First-principles data

Crystal & System & Method & Remark & Result \\
\hline
NH2 on N-precovered Ru(0001) (5.9 N/nm²) & simulation cell of 1.02 nm² in the surface plane & r²SCAN+rVV10//rev-vdW-DF2 & the same calculation in rev-vdW-DF2 missed its lab check on clean surfaces & reaction energy of formation from gaseous NH3 and gaseous H2 -0.64 eV; shift in adsorption energy vs. the clean surface (positive if weaker) 0.17 eV \\
the reaction Ti(N(CH3)2)3* → Ti(N(CH3)2)2* + N(CH3)2* on Si-terminated C49-TiSi2(021) (axes a < c < b) & - & r²SCAN+rVV10//rev-vdW-DF2 & the same calculation in rev-vdW-DF2 missed its lab check & energy barrier for the surface reaction from the adsorbed initial state 0.20 eV \\